With optB88-vdW//rev-vdW-DF2, we obtain for RhF6* → RhF5* + F* on Rh(111) with 9.9 × 10¹⁴ F atoms/cm² present beforehand (1.01 nm² of surface per periodic cell) (remark: the same calculation in rev-vdW-DF2 missed its lab check on clean surfaces' barriers; any barrier to entering the layer is left out) an ETS − E(gas-phase reactant) of -1.44 eV.
With r2SCAN, we obtain for a Zn atom (neighbours O at 1.93, 2.04, 2.04 and 2.13 Å; nearest metal In at 2.97 Å; 3.3 Å from the defect) at an O vacancy holding one H (charge 0; as H on metal; the missing O was bonded to 1 In and 2 Ga; nearest metals Ga at 1.8 Å, Ga at 2.0 Å, In at 2.4 Å, Zn at 3.3 Å and In at 3.6 Å) in amorphous In-Ga-Zn oxide (In:Ga:Zn = 1:3:2) (remark: a learned potential made the glass; this form is never the stable one in HSE06) a s-projected atomic spin population (PAW sphere) of 0.007 electrons, a p-electron spin moment of the atom within its PAW sphere of 0.003 electrons and a local d spin magnetization in the PAW sphere of 0.004 electrons.
With DD-PBE0, we obtain for As substituting for Si at the Σ3 (112)[1-10] symmetric tilt grain boundary in diamond-cubic Si (charge state +1, one solute atom per 1.45 nm²) (remark: not checked against measurements; no finite-size charge correction) a ΔE_seg for the most stable segregation site, bulk Si substitutional reference (negative = attractive) of -0.16 eV.
Calculations on a neutral Bi atom on P's site in H-capped GaP(001)-2×2 (every dimer bearing a single H, lateral cell area of 1.18 nm²) with r2SCAN+rVV10 yield a mean length of the Bi atom's bonds to the host (in the top atomic layer (a threefold site next to one anion)) of 2.71 Å, a ⟨d(Bi–host)⟩ for Bi in atomic layer 3 of 2.65 Å, a mean Bi-host bond length, fifth atomic layer of 2.60 Å, a mean length of the Bi atom's bonds to the host (in the seventh atomic layer) of 2.61 Å and an average Bi–host bond length, ninth atomic layer of 2.60 Å.